Simulation summary

We ran r²SCAN on Bi_Mn in L12 Pt3Mn [Pm-3m] (substituted fraction x = 1/8) (remark: doubtful) and found that its substitutional energy is 2.19 eV.
When vanadium substituting for germanium in orthorhombic magnesium germanium nitride (substituted fraction x = 1/8) is calculated with r2SCAN+rVV10, the substitutional energy is -1.09 eV.
When Y_La (15-fold site) in SnZn5La2 [P21/m] (substituted fraction x = 1/8) is calculated with r2SCAN+rVV10, the substitutional energy is -0.01 eV.
We ran PET-OMat-S (machine-learned potential) on Pt_Ir in CoIrSr2Si2 [P-4m2] (substituted fraction x = 1/4) and found that its substitutional energy is -0.08 eV.
When Ga substituting for Hg (next to 4 Te) in Hg5SeTe4 [I-4] (1 in 15) is calculated with HSE06, the substitutional energy is 0.18 eV.
We ran r²SCAN on Bi_Si in beta-magnesium silicide (substituted fraction x = 1/16) (remark: doubtful) and found that its substitutional energy is 0.09 eV.
We ran HSE06 on Ag substituting for Mg in MgC2 [P42/mnm] (1 in 16) (remark: doubtful: it includes the strain energy of another functional's geometry) and found that its substitutional energy is 3.86 eV.
We ran r²SCAN on Li_Fe in iron trigallide (FeGa3) [P42/mnm] (substituted fraction x = 1/8) (remark: doubtful) and found that its substitutional energy is 1.25 eV.
When Te substituting for As (site 1 of 2) in Ga5As3Se3 [Pmm2] (1 in 12) is calculated with HSE06 (remark: doubtful), the substitutional energy is 1.53 eV.
When In_Cd in CdBa2 [I4/mmm] (substituted fraction x = 1/9) is calculated with rev-vdW-DF2 (remark: doubtful: it includes the strain energy of another functional's geometry), the substitutional energy is -0.35 eV.
When Ca_Ba (12-fold site) in Hf2BaO5 [C2/m] (substituted fraction x = 1/6) is calculated with r²SCAN, the substitutional energy is 0.55 eV.
We ran r²SCAN on Sb substituting for Bi in Bi2MnNiO6 [P21/c] (1 in 8) and found that its substitutional energy is 0.40 eV.
When Fe substituting for Ni in Pd2Ni2GeSi [P4mm] (1 in 8) is calculated with HSE06, the substitutional energy is 2.38 eV.
We ran LDA on Au_Pt (site 2 of 4) in Ni3Pt4TiSi8 [Pm] (substituted fraction x = 1/8) (remark: doubtful: it includes the strain energy of another functional's geometry) and found that its substitutional energy is 1.57 eV.
We ran PBEsol on Hf_Ta in Pd2RuTa [P4/mmm] (substituted fraction x = 1/8) and found that its substitutional energy is -0.85 eV.
When vanadium substituting for titanium in Al2Ti [P63/mmc] (substituted fraction x = 1/12) is calculated with PET-OMat-S (machine-learned potential), the substitutional energy is 0.94 eV.
When Pt substituting for Au in Ca2AuCu3Ge4 [P-4m2] (1 in 4) is calculated with SG4 (remark: doubtful: it includes the strain energy of another functional's geometry), the substitutional energy is -0.78 eV.
We ran HSE06 on Au substituting for Ag (next to 4 Ag, 5 Co and 3 Cu) in Co2Ag2Cu3 [Cm] (1 in 10) (remark: doubtful: it includes the strain energy of another functional's geometry) and found that its substitutional energy is -0.86 eV.
We ran PBEsol on Ir substituting for Si in Fe5Si3 [P63/mcm] (1 in 12) and found that its substitutional energy is 2.73 eV.
When Sn_In in InPd5Se [P4/mmm] (substituted fraction x = 1/4) is calculated with rev-vdW-DF2 (remark: doubtful: it includes the strain energy of another functional's geometry), the substitutional energy is 0.50 eV.
When Sc_Au in fcc gold (substituted fraction x = 1/27) is calculated with r²SCAN, the substitutional energy is -2.36 eV.
When vanadium substituting for magnesium in B8 magnesium telluride (substituted fraction x = 1/36) is calculated with N12 (remark: doubtful: it includes the strain energy of another functional's geometry), the substitutional energy is 1.48 eV.
When Mn_Al in AlCo2Si2 [P-3m1] (substituted fraction x = 1/6) is calculated with r²SCAN, the substitutional energy is 0.74 eV.
When Ta substituting for Zr (site 3 of 3) in HfZr5In6 [Immm] (1 in 15) is calculated with PBEsol, the substitutional energy is 1.18 eV.
When Bi_Ti (6-fold site) in AlTi3N2 MAX phase (substituted fraction x = 1/24) is calculated with TM (remark: doubtful: it includes the strain energy of another functional's geometry), the substitutional energy is 9.53 eV.
When Mg_Ag in Bi2AgO3F [P21/m] (substituted fraction x = 1/4) is calculated with PBEsol, the substitutional energy is -2.92 eV.
We ran r²SCAN on Sn_C in Si3CGe2 [C2221] (substituted fraction x = 1/4) and found that its substitutional energy is 1.49 eV.
When O_C in AuMnY2C [P4/mmm] (substituted fraction x = 1/6) is calculated with PBEsol, the substitutional energy is -4.55 eV.
When Sn_Cu in Cu2SiS3 [Cmc21] (substituted fraction x = 1/12) is calculated with HSE06, the substitutional energy is 2.79 eV.
When Ge_Si (6-fold site) in Ni12Zr2Si7 [P-3] (substituted fraction x = 1/14) is calculated with r²SCAN, the substitutional energy is 0.42 eV.
When W_Hf (4-fold site) in NbHf3CN2 [I4mm] (substituted fraction x = 1/15) is calculated with HSE06 (remark: doubtful: it includes the strain energy of another functional's geometry), the substitutional energy is 1.71 eV.
When Na_K in tetragonal perovskite potassium niobate (substituted fraction x = 1/8) is calculated with HSE06, the substitutional energy is 0.14 eV.